Simulation summary

With HSE06 on r2SCAN geometries, we obtain for a Ga atom (bonded to 4 O; 3.09 Å from the defect) at an O vacancy holding one H (charge +1; as H on metal; the missing O was bonded to 1 In, 1 Ga and 1 Zn; nearest metals Ga at 1.7 Å, Zn at 2.0 Å, In at 2.3 Å, Ga at 2.8 Å and Ga at 3.3 Å) in low-density a-InGaZnO₄ (ρ = 5.53 g/cm³) (remark: such values missed their lab check; a learned potential made the glass; includes a lasting rearrangement of the glass) a quadrupole coupling C_Q of ⁷¹Ga of 13.9 MHz.